Simulation summary

At the DFT (PBEsol) level, the band of the O-H stretch of weakly hydrogen-bonded OH bonded to Si and Zn (one mode per cell) at the reacting site before the step Zn-O-H* + Hf(NMe2)4 → Zn-O-Hf(NMe2)3* + HNMe2 (earlier: ZnMe2 binds at O-H and loses Me as CH4, then H2O replaces the grafted group's Me with OH, releasing CH4) on α-cristobalite SiO2(101) with 4.9 single silanols per nm² (1.6 nm² cell) (remark: not checked against measurements; rough, from few k-points) shows a per-cell infrared absorption intensity summed over x and y in the surface plane of 600 km/mol.